First-principles data

## bulk ZnO (P63mc) in which lead occupies 6.25% of the zinc positions (impurity density 2.6×10²¹ cm⁻³), periodic array of neutral dopants, at the undoped r2SCAN lattice, no spin-orbit coupling
TASK on r²SCAN geometries results
remark: not checked against measurements
mean energy of the Pb p level in the conduction band (above the valence band edge): 5.24 eV
bottom of the Pb p level in the conduction band (above the valence band edge): 4.94 eV
top of the Pb p level in the conduction band (above the valence band edge): 5.36 eV
filling of the Pb p level in the conduction band: 0.0 %
share on Pb of the Pb p level in the conduction band: 37 %